{"compound": "Mo4BSi(101) slab", "space_group": "P4/mcc", "system": "d_slab = 7.4 Å", "method": "hybrid DFT (HSE06)", "remark": "doubtful: it includes the strain energy of another functional's geometry", "specific surface energy [J/m²]": 2.75}
{"compound": "Ti3Ru intermetallic", "space_group": "Fm-3m", "system": "(110) facet, d_slab = 6.6 Å", "method": "hybrid DFT (HSE06)", "computed Eg [eV]": 0.00}
{"compound": "layered RhLiO2", "system": "Cd dopant on a Li site (Cd_Li), 1/13 substitution", "method": "DFT (r2SCAN)", "cell parameter a [angstrom]": 3.061, "length of lattice vector c [angstrom]": 14.33, "doped-site bond distance d_avg, averaged over the 6 nearest neighbours [angstrom]": 2.265, "change in average atomic volume [%]": 3.118}
{"compound": "TaW", "space_group": "P-1", "system": "(010) surface, 10.5 Å film", "method": "DFT (PBEsol)", "density of states within about 0.2 eV of the Fermi energy [states/eV per atom]": 0.815}
{"compound": "rubidium lithium rhodium bromide (Rb2LiRhBr6)", "space_group": "P-3m1", "system": "(10-10) facet, d_slab = 12.6 Å", "method": "r2SCAN+rVV10", "IP [eV]": 5.55}
{"compound": "Fe7Rh intermetallic", "space_group": "Im-3m", "system": "neutral vacant Rh site (Va_Rh), in the rhodium-rich limit, using a cell of 32 atoms", "method": "OFR2", "remark": "doubtful: it includes the strain energy of another functional's geometry", "E_form [eV]": 2.80}
{"compound": "Ge4Se5O3", "space_group": "P1", "method": "LAK", "remark": "doubtful: it includes the strain energy of another functional's geometry", "heat of formation [eV per atom]": -0.73}
{"compound": "calcium vanadium oxide (CaV2O5)", "space_group": "P21/m", "method": "DFT (LDA)", "computed largest gap near EF [eV]": 2.391, "computed occupied-unoccupied gap [eV]": 0.380}
{"compound": "ferropseudobrookite (ferrous dititanate)", "system": "neutral O interstitial (O_i), 48-atom cell, μi = μi(pure element)", "method": "r2SCAN+rVV10", "E_form [eV]": -0.66}
{"compound": "V3Cr5 intermetallic", "space_group": "Im-3m", "system": "neutral vacant vanadium site (Va_V), supercell size: 32 atoms", "method": "HLE17", "density of states within about 0.4 eV of the Fermi energy [states/eV per atom]": 1.004}
{"compound": "Ta2WMo6", "space_group": "C2/m", "method": "hybrid DFT (HSE06)", "remark": "doubtful: it includes the strain energy of another functional's geometry", "heat of formation [eV per atom]": -0.10}
{"compound": "magnesium zinc oxide (MgZn2O3)", "space_group": "P-3m1", "system": "(10-10) facet, d_slab = 7.8 Å", "method": "hybrid DFT (HSE06)", "IP [eV]": 6.82}
{"compound": "Ru4Rh3Ni intermetallic", "space_group": "P-6m2", "method": "hybrid DFT (HSE06)", "remark": "doubtful: it includes the strain energy of another functional's geometry", "heat of formation [eV per atom]": 0.06}
{"compound": "VIr8", "space_group": "I4/mmm", "system": "neutral V-on-Ir antisite (next to 11 Ir and 1 V), 27-atom cell", "method": "rev-vdW-DF2", "density of states within about 0.4 eV of the Fermi energy [states/eV per atom]": 0.921}
{"compound": "Co3FeLa2As2N2", "space_group": "Cm", "method": "DFT (PBEsol)", "density of states within about 0.4 eV of the Fermi energy [states/eV per atom]": 0.815, "spin polarization near the Fermi level [%]": 0.51, "maximum local spin moment [μ_B]": 0.720, "energy of mixing ΔE_mix (reference states: LaCo2AsN and LaFe2AsN, both in space group Cmcm) [meV atom⁻¹]": 0.830}
{"compound": "Ta2Nb2Ru", "space_group": "I4/mmm", "system": "(101) surface, 9.4 Å film", "method": "DFT (LDA)", "density of states within about 0.2 eV of the Fermi energy [states/eV per atom]": 0.756}
{"compound": "indium gallium aluminum phosphide (In2Ga3Al2P7)", "space_group": "R3m", "system": "Ge dopant on an Al site (Ge_Al) (site 1 of 2), doped with 16.7% germanium", "method": "r2SCAN+D3(BJ)-ATM", "remark": "doubtful", "net spin magnetisation per cell [μ_B]": 0.247, "maximum local spin moment [μ_B]": 0.039}
{"compound": "Pd6NiAl2", "system": "(001) film, about 12 Å thick ({110} on the underlying tetragonal axes)", "method": "hybrid DFT (HSE06)", "WF [eV]": 4.82}
{"compound": "La6Ru2Zn intermetallic", "space_group": "C2/m", "method": "hybrid DFT (HSE06)", "computed Eg [eV]": 0.00}
{"compound": "CoNi2 intermetallic", "system": "(001)-cut slab, roughly 10 angstroms thick", "method": "DFT (PBEsol)", "WF [eV]": 4.93}
{"compound": "calcium copper fluoride (Ca2CuF8)", "space_group": "C2/m", "system": "(100) facet, d_slab = 8.9 Å", "method": "DFT (r2SCAN)", "avg. NN distance rNN [angstrom]": 1.964, "slab thickness between the outermost nuclei [angstrom]": 6.861, "shortest interatomic contact [angstrom]": 1.742}
{"compound": "Rh3Pt intermetallic", "space_group": "I4/mmm", "system": "(100) facet, d_slab = 7.6 Å", "method": "DFT (r2SCAN)", "density of states within about 0.2 eV of the Fermi energy [states/eV per atom]": 1.715}
{"compound": "Ti4WCo3 intermetallic", "space_group": "P4/mmm", "system": "(110) facet, d_slab = 6.4 Å", "method": "BEEF-vdW", "density of states within about 0.2 eV of the Fermi energy [states/eV per atom]": 1.104}
{"compound": "MnFeAl2 intermetallic", "space_group": "I-4m2", "system": "Zn dopant on an Al site (Zn_Al) (site 2 of 2), 1/18 substitution", "method": "DFT (PBEsol)", "substitutional energy [eV]": 0.65}